DFT results

r2SCAN run on Ti3B2 (space group P4/mbm) finished: density of states within about 0.4 eV of the Fermi energy = 0.929 states/eV per atom
PBEsol run on Y3Pd12Bi (space group P4/mmm), Vac(Pd)^{×} (site 5 of 5), 32-atom simulation cell finished: density of states within about 0.4 eV of the Fermi energy = 0.456 states/eV per atom
PBEsol run on Y8InSe4 (space group I4/m) finished: density of states within about 0.4 eV of the Fermi energy = 0.692 states/eV per atom, polycrystalline shear modulus in the Voigt-Reuss-Hill approximation = 32.77 GPa, Hill Young's modulus EH = 84.21 GPa, elastic constant C11 = 108.0 GPa, elastic constant C12 = 38.61 GPa, elastic constant C13 = 46.11 GPa
PBEsol run on TiIrCo (space group P63/mmc) finished: density of states within about 0.4 eV of the Fermi energy = 0.767 states/eV per atom
PBEsol run on CrRh2Pt (space group P4/mmm), Co(Rh), 1 out of 16 (remark: doubtful) finished: density of states within about 0.4 eV of the Fermi energy = 1.030 states/eV per atom, spin polarisation of the electronic states near the Fermi level = 42.54 %, total spin magnetic moment of the cell = 12.07 μ_B, highest spin magnetic moment among all atomic sites = 2.106 μ_B
r2SCAN+SOC run on Ti3Ta2NbRu6 (space group I4mm), Ru(Ti)^{×} (site 3 of 3), 24-atom simulation cell finished: density of states within about 0.4 eV of the Fermi energy = 0.585 states/eV per atom
r2SCAN run on AuCu2Zn (space group I4/mmm), Ga(Au), 1 out of 8 finished: density of states within about 0.4 eV of the Fermi energy = 0.283 states/eV per atom
PBEsol run on palladium, Re(Pd), Re doping level: 12.5% finished: density of states within about 0.4 eV of the Fermi energy = 1.308 states/eV per atom, spin polarisation of the electronic states near the Fermi level = 1.23 %, highest spin magnetic moment among all atomic sites = 0.487 μ_B
r2SCAN run on TaRh5Ga4 (space group P4/mmm), neutral Rh vacancy (14-fold site), 40-atom cell finished: density of states within about 0.4 eV of the Fermi energy = 0.373 states/eV per atom
v2-sregTM run on pentatitanium trisilicide (space group P63/mcm), Cd(Ti) (15-fold site), 1 out of 20 finished: density of states within about 0.4 eV of the Fermi energy = 0.689 states/eV per atom
HSE12s+SOC run on MnP-type tungsten phosphide (space group Pnma), B(P), 1 out of 16 finished: density of states within about 0.4 eV of the Fermi energy = 0.314 states/eV per atom
HSE06 run on Rb2KPdF6 (space group I4/m), F(i)^{×}, 30-atom simulation cell finished: density of states within about 0.4 eV of the Fermi energy = 0.268 states/eV per atom
r2SCAN+SOC run on La3GaO (space group P4/mmm), Vac(Ga)^{×}, 25-atom simulation cell finished: density of states within about 0.4 eV of the Fermi energy = 0.856 states/eV per atom
r2SCAN run on Ta2Fe3Co (space group P63/mmc) finished: density of states within about 0.4 eV of the Fermi energy = 1.014 states/eV per atom, spin polarisation of the electronic states near the Fermi level = 4.40 %, highest spin magnetic moment among all atomic sites = 2.484 μ_B
BEEF-vdW run on TaPd9Ga2 (space group P4/mmm), Pd(Ta)^{×}, 48-atom simulation cell (remark: doubtful: the cells may differ in a second way, such as a distortion that only some of them made, so their differences needn't come from the stated change) finished: density of states within about 0.4 eV of the Fermi energy = 0.609 states/eV per atom
r2SCAN run on Ba2GaBi5 (space group I4mm) finished: density of states within about 0.4 eV of the Fermi energy = 0.486 states/eV per atom